a-SiO2 slab with 4.1 surface OH per nm², reaction [C5H9O2]* + MoCl5 → Cl* + [C5H9O2]MoCl4 at a full inhibitor layer of pivalic acid (bound by tBuCOOH + OH* → C5H9O2* + H2O; 2.8 per nm²), less one molecule per cell,, in-plane cell area 1.45 nm² by rev-vdW-DF2//r2SCAN+rVV10 (remark: not checked against measurements; a higher saddle may lie on the way; an unconfirmed saddle; one patch of a glass that a learned potential made; the slab has a lower form) => transition-state energy (relative to the separated reactants) 1.44 eV, activation barrier (from the adsorbed state) 2.31 eV